Computed values

ZrTiGe$_{2}$O$_{8}$ in Immm by rigid-ion Morse (force field) => alloy formation enthalpy from the Cmmm parent compounds TiGeO$_{4}$ and ZrGeO$_{4}$ 13.37 meV per atom